[r2SCAN meta-GGA] amorphous InGaZnO4 (a-InGaZnO4), Ga atom (with a share of the trapped electrons; neighbours O at 1.89 and 1.95 Å; H at 1.62 Å; nearest metal In at 2.61 Å; 1.59 Å from the defect) at an O vacancy holding one H (charge -1; as H on metal; the missing O was bonded to 1 In, 1 Ga and 1 Zn; nearest metals In at 1.5 Å, Ga at 1.6 Å, Ga at 2.6 Å, Ga at 3.5 Å and Ga at 3.6 Å) (remark: not checked against measurements; a learned potential made the glass; the structure isn't a minimum in HSE06; metals trap two of the electrons, and in HSE06 such forms are almost never as stable as charge +1; without the cell's charged background, about 0.2 eV higher per unit of positive charge; with the core hole its sign may differ): initial-state chemical shift of the Ga 1s binding energy from its mean in the defect-free film = 0.05 eV, Ga 1s binding energy shift without final-state effects, relative to the same atom in the absence of the defect = 0.22 eV